First-principles data

Calculations on Ca$_{3}$CdO$_{4}$ (I4/mmm, no. 139) with r2SCAN+rVV10 yield a cell volume per atom of 13.4 Å^3/atom. Calculations on K$_{2}$SnSe$_{3}$ (Pnma, no. 62) with r2SCAN yield a crystallographic density D$_{x}$ of 3.68 g/cm3 and an energy of cohesion of 3.11 eV per atom. Experiment gives K2SnSe3 (triclinic, P-1) a density of 3.53 g/cm³ (single crystal, calculated from X-ray cell).